vacancy of B in free-standing monolayer h-BN / r2SCAN+rVV10 (remark: such values missed their lab check) / transition level above valence band (0/-1): 1.72 eV / transition level relative to the vacuum level (0/-1): -4.32 eV / transition level above valence band (-1/-2): 5.56 eV / transition level relative to the vacuum level (-1/-2): -0.48 eV
appearance of Cl⁺ from gaseous SiCl3(OSiH3) under electron impact (co-products: SiCl2(OSiH3) + 2 e⁻) / B2GP-PLYP-D3(BJ)//ωB97X-D3(BJ) (remark: not checked against measurements) / thermochemical threshold energy at 0 K: 17.63 eV
amorphous In-Ga-Zn-O (In:Ga:Zn = 2:2:1), O atom (bonded to 2 In and 1 Ga at 1.92 to 2.12 Å), defect-free, quenched sample 4 / DFT-r2SCAN (remark: such values missed their lab check; a learned potential made the glass) / quadrupole coupling C_Q of ¹⁷O: 3.50 MHz / field-gradient asymmetry η: 0.75
Al/Ir-terminated IrAl(110) with adsorbed CH2CHCCH / optB88-vdW//rev-vdW-DF2 (remark: the same calculation in rev-vdW-DF2 missed its lab check) / adsorption energy (negative if bound): -2.68 eV / formation energy (against CH4(g) and H2(g)): 4.12 eV
dimerized Si(100) (2×1) with a monolayer of H, one on each dimer atom, N atom (in C6H18N3Ti; bonded to 2 C and Ti; one of 3 alike) of the adsorbed product of the step Si-H* + Ti(NMe2)4 → Si-Ti(NMe2)3* + HNMe2, coverage 0.85 per nm² / HSE06 ΔSCF on r2SCAN+rVV10 geometries (remark: its lab check passed, but had no case like this; the product may have lower forms) / core-level N 1s binding energy (from the vacuum level of the adsorbate-free surface, calibrated to one measured line): 402.97 eV
GaN(0001), with three F for every four top Ga atoms, reaction Ga* + F* + Sn(acac)2(g) → Ga(acac)* + SnF(acac)(g) at a top Ga atom (originally bonded to 3 N and 3 F), 1.40 nm² cell / HSE06-D3(BJ)//r2SCAN+rVV10 (remark: not checked against measurements; the polar slab has an unscreened field) / reaction energy of the ligand's uptake: -2.09 eV
substitutional Cl at the O site in a-InGaZnO with In:Ga:Zn = 2:1:2, at an O site originally bonded to Zn at 2.01 Å, In at 2.08 Å, In at 2.19 Å, In at 2.24 Å, Fermi level at the conduction band minimum, against ½Cl2 and ½O2 / HISS (remark: a learned potential made the glass; not checked against measurements; one site in one model; the ion has left its site, so it's more like an interstitial near a neutral vacancy) / formation energy (charge -1): 2.88 eV
cubic Cd3Y (space group Fm-3m, #225), r2SCAN structure / DFT-HSE06 / ballistic conductance per area (across the (001) plane): 0.452 ×10¹⁵ S/m² / ballistic conductance per area (across the (110) plane): 0.481 ×10¹⁵ S/m² / ballistic conductance per area (across the (111) plane): 0.516 ×10¹⁵ S/m²
CuAl2 (space group I4/mcm), N migration by the interstitial mechanism, in the fastest direction, along [001] / PBEsol + harmonic transition-state theory on rescaled r2SCAN geometries and vibrations (remark: not checked against measurements) / log10 of the diffusivity in m²/s (100 °C): -26.7 / log10 of the diffusivity in m²/s (400 °C): -17.3 / log10 of the diffusivity in m²/s (800 °C): -13.0 / activation energy of diffusion (Arrhenius slope at 400 °C): 1.55 eV / log10 of the diffusion prefactor D0 in m²/s (400 °C): -5.7
tetragonal barium titanate, Ta_Ti defect / DFT-r2SCAN (remark: the perfect host is probably unstable at 0 K) / Bader charge of the Ta atom (defect charge +1): 2.96 e
defect complex of an oxygen vacancy and an added nitrogen atom near the a-Al2O3/a-InGaZn4O7 heterointerface, 0.4 Å into the amorphous Al2O3 from interface 2 / DFT-HSE06 (remark: one site in one model; shallow levels aren't counted) / stable charge with the Fermi level at the VBM of amorphous InGaZn4O7: 1 e / stable charge with the Fermi level at the CBM of amorphous InGaZn4O7: -1 e
wz-Al0.75Sc0.25N alloyed with P at an anion fraction of 2.08%, stress-free, one quasi-random Al36Sc12PN47 cell / DFT-r2SCAN / static permittivity perpendicular to c (at fixed strain): 9.26 / static permittivity along c (at fixed strain): 12.43